Simulation summary

- ordered Ta0.5Nb0.5C (#51), Sn atom occupying a Nb lattice site, substitution level 1/8: DFT-PBE average DOS within approximately ±0.4 eV of the Fermi level 0.380 states/eV per atom